Computed values

Crystal; Symmetry; System; Functional; Remark; Result
VPd5; #65; -2.4% biaxial (100) strain at constant perpendicular cell length; MEAM (force field); -; "energy relative to the unstrained cell 25.95 meV/atom; mean in-plane stress, positive in tension -12.73 GPa"
Ba2Cu2AsSbF2; #99; +2.4% biaxial (001) strain at constant perpendicular cell length; r²SCAN; doubtful; energy relative to the unstrained cell 9.556 meV/atom
C4H4GaI3N2; #2; under biaxial strain of -2.4% in the (010) plane; rVV10; -; "energy relative to the unstrained cell 2.126 meV/atom; mean in-plane stress, positive in tension -0.763 GPa"
SnGeSSe3; #11; under biaxial strain of +3% in the (100) plane; MACE-MPA-0+D3(BJ) (machine-learned potential); -; "energy relative to the unstrained cell 15.18 meV/atom; mean in-plane stress, positive in tension 3.265 GPa"
MgPbSSe; #160; uniaxial strain ε = -2.4% along [0001]; LDA; -; "energy relative to the unstrained cell 3.080 meV/atom; uniaxial stress, positive in tension -1.805 GPa"
CuO2F; #20; under biaxial strain of -3% in the (001) plane; r²SCAN+D3(BJ); doubtful; energy relative to the unstrained cell 9.961 meV/atom
D019 Ti3Sn; -; under uniaxial strain of +1.5% in the [0001] direction, other dimensions fixed; GGA-PBEsol; -; "energy relative to the unstrained cell 1.807 meV/atom; uniaxial stress, positive in tension 3.399 GPa"
NbMoTi2O8; #21; -4.5% biaxial (001) strain at constant perpendicular cell length; PET-OMat-S (machine-learned potential); -; "energy relative to the unstrained cell 60.44 meV/atom; mean in-plane stress, positive in tension -17.99 GPa"